Computed values

r²SCAN run on Y₃RuGa₃Sn₂ (P6̄2m), 119Sn nuclear gamma resonance (NGR) spectrum finished: isomeric shift of Sn referred to CaSnO₃ or SnO₂ = 1.84 mm/s, QS(Sn) = 1.26 mm/s, main component V_zz of the EFG tensor at Sn = -15.2 ×10²¹ V/m², electric field gradient asymmetry η at the tin nucleus = 0.00
HSE run on C₁₀H₁₁N₃O₂ (P1̄) finished: computed lowest direct bandgap = 2.60 eV, computed SOC-corrected band gap = 2.54 eV